At the PET-OMat-S (machine-learned potential) level, Hf2NiCu (Amm2) (+1.6% (010) biaxial strain, out-of-plane dimension fixed) shows an E(ε) − E(0) of 8.024 meV/atom and an average in-plane stress (tensile positive) of 4.674 GPa.

At the PET-MAD-S 1.6 (machine-learned potential) level, Mg10TlIn (C2) (under biaxial strain of -3.6% in the (001) plane) shows an E(ε) − E(0) of 12.48 meV/atom and an average in-plane stress (tensile positive) of -2.441 GPa.

According to Tersoff (force field), 24R-silicon carbide (under biaxial strain of +3% in the (0001) plane) has an E(ε) − E(0) of 32.36 meV/atom and an average in-plane stress (tensile positive) of 15.77 GPa.

According to spline MEAM (force field), fcc titanium (ε = +1.6% along [110], all other strain components zero) has an E(ε) − E(0) of 2.216 meV/atom and a stress along the uniaxial loading direction (positive for tension) of 2.428 GPa.

At the DFT-r2SCAN level, BaSr2Sn3O9 (P4/mmm) (+0.8% uniaxial strain along [110]) shows an E(ε) − E(0) of 0.585 meV/atom and a stress along the uniaxial loading direction (positive for tension) of 1.978 GPa.

At the DFT-PBE level, a sheet of MoO3 (+0.5% biaxial strain in its plane) shows an E(ε) − E(0) of 0.145 meV/atom and an avg. in-plane σ2D (tension > 0) of 0.634 N/m.

At the EAM (force field) level, face-centered cubic elemental silver (-2% [001] uniaxial strain) shows an E(ε) − E(0) of 1.088 meV/atom and a stress along the uniaxial loading direction (positive for tension) of -0.975 GPa.

According to SevenNet-l3i5 (machine-learned potential), NbW (I41/amd) (under biaxial strain of -1% in the (110) plane) has an E(ε) − E(0) of 2.826 meV/atom and an average in-plane stress (tensile positive) of -2.717 GPa.

According to DFT-PBEsol, InGaS3 (R3c) (+1.5% biaxial strain in the (0001) plane) has an E(ε) − E(0) of 4.733 meV/atom and an average in-plane stress (tensile positive) of 2.494 GPa.

According to DFT (LDA), ZrTiS4 (P-3m1) (+2.4% (0001) biaxial strain, out-of-plane dimension fixed) has an E(ε) − E(0) of 11.96 meV/atom and an average in-plane stress (tensile positive) of 4.052 GPa.

At the PET-MAD-S 1.6 (machine-learned potential) level, K2TaNbO6 (P4mm) (ε = +1.5% along [100], all other strain components zero) shows an E(ε) − E(0) of 2.970 meV/atom and a stress along the uniaxial loading direction (positive for tension) of 4.853 GPa.

At the PET-MAD-S 1.6 (machine-learned potential) level, Ag2In2SSe3 (C2) (-0.75% [100] uniaxial strain) shows an E(ε) − E(0) of 0.143 meV/atom and a stress along the uniaxial loading direction (positive for tension) of -0.214 GPa.